{"compound": "Nb2Pd3Se8", "space_group": "#55", "method": "r²SCAN", "Pd RMS displacement per axis at 298 K [Å]": 0.096, "Nb RMS displacement per axis at 298 K [Å]": 0.086, "Se RMS displacement per axis at 298 K [Å]": 0.097}